Simulation summary

Task: estimate the rev-vdW-DF2 result for SiF2CH3 on a tetragonal MoSi2(110) surface terminated by both Mo and Si atoms.
Answer: net adsorbate charge (Bader partitioning of the electron density) -0.30 e, adsorption-induced work function change at a coverage of one adsorbate per 1.25 nm² 0.50 eV and highest-frequency harmonic mode of the adsorbate 3017 cm^-1

Task: estimate the DFT-LDA result for Al0.67Sc0.33N:Ca,Hf (2.08 and 2.08 cat%, respectively), layered hexagonal structure with the layers fixed flat (stress-free, one quasi-random Al30Sc16HfCaN48 cell) (remark: the same calculation in HSE06 missed its lab check).
Answer: calculated energy band gap (counting any defect levels) 1.44 eV

Q: What does r²SCAN+rVV10 give for initially bare MgO(100) after substitution of 0.7 O per nm², each by 2 F (1.41 nm² cell) (remark: from a provisional projection)?
A: The average Mg-O back-bond ICOHP before surface modification (bonds that stay intact, surface Mg that receives 1 added F) is -1.38 eV and the mean ICOHP of the intact Mg–O back bonds after modification, for surface Mg bonded to 1 added F is -1.47 eV.

Q: What does r2SCAN meta-GGA give for an O atom (bonded to 4 In; 2.90 Å from the defect) at an O vacancy holding one H (charge +1; as H on metal; the missing O was bonded to 2 In and 2 Zn; nearest metals Zn at 2.0 Å, In at 2.2 Å, In at 2.2 Å, Zn at 2.5 Å and Zn at 3.5 Å) in amorphous In-Ga-Zn-O (In:Ga:Zn = 2:1:1) (remark: such values missed their lab check; a learned potential made the glass)?
A: The ¹⁷O NMR quadrupolar coupling parameter C_Q is 2.05 MHz and the quadrupole asymmetry parameter η is 0.66.

Q: What does r2SCAN meta-GGA give for interstitial H in amorphous In-Ga-Zn oxide (In:Ga:Zn = 2:3:1) (charge -1, as a hydroxyl whose O is bonded to In at 2.22 Å, In at 2.23 Å, In at 2.27 Å, with the next O 1.81 Å from H) (remark: a learned potential made the glass; this method's wavenumbers just missed their lab check)?
A: The harmonic O–H stretch wavenumber is 3247 cm^-1, the oxygen–hydrogen bond length is 0.989 Å and the Bader atomic charge of H is 0.61 e.

Q: What does DFT-LDA give for zinc blende GaN with compensating vacancies on 2.08% of the cation sites and compensating vacancies on 2.08% of the N sites (stress-free, Ga47N47 cell) (remark: not checked against measurements; a structure wasn't relaxed in its final electronic state; sensitive to the k-mesh or electronic state)?
A: The ΔE vs. wurtzite (B4) is 15.9 meV per formula unit.

Task: estimate the DFT (PBEsol) result for B-substituted wurtzite GaN (8.33% cation-site substitution) ((0001) film at +2% biaxial strain, one quasi-random Ga44B4N48 cell, uniform polarization reversal through the layered hexagonal structure) (remark: not checked against measurements).
Answer: ferroelectric switching energy barrier 403.1 meV per formula unit and energy of the switched state referenced to the as-built state, dopants staying on the same sites 0.0 meV per formula unit

Task: estimate the r²SCAN with semicore states result for an In atom (bonded to 5 O at 2.08 to 2.42 Å) in amorphous In-Zn mixed oxide with a molar In-to-Zn ratio of 1:1 (defect-free, quenched sample 2) (remark: such values missed their lab check, which had only other elements; a learned potential made the glass).
Answer: ¹¹⁵In NMR quadrupolar coupling parameter C_Q 174 MHz

Task: estimate the HSE06 on r²SCAN+rVV10 geometries result for a 5-layer stack of WS2 in AbA CaC BcB AbA BaB stacking (sites lettered from the bottom, anions in capitals) (remark: not checked against measurements).
Answer: E_CBM(K) − E_vac (top side) -3.803 eV, CBM weight on layer 1 from the bottom 0.00 %, CBM weight on layer 2 from the bottom 0.00 %, CBM weight on layer 3 from the bottom 0.00 %, CBM weight on layer 4 from the bottom 100 % and CBM weight on layer 5 from the bottom 0.00 %

Q: What does r²SCAN+rVV10 give for perovskite CaTiO3 with 2 Sc substituting for Ti and 1 O vacancy per 8 formula units (lowest arrangement found, stress-free, space group P1, pseudocubic axes a ≤ b ≤ c) (remark: not checked against measurements; the cell is polar, so this may be a frozen ferroelectric's response; includes local shifts around the defects)?
A: The ionic polarization calculated from formal charges is 13.3 μC/cm2.

Task: estimate the ωB97M-V//ωB97X-D3(BJ) result for the gas-phase dissociative ionization e⁻ + GeH2(iBu) → GeH(iBu)⁺ + H + 2 e⁻ (remark: not checked against measurements).
Answer: 0 K thermochemical threshold energy 10.18 eV

Task: estimate the r²SCAN with HSE06 band edges result for Hf on Si's site in 3C-SiC [F-43m].
Answer: only stable charge state q 0.00 e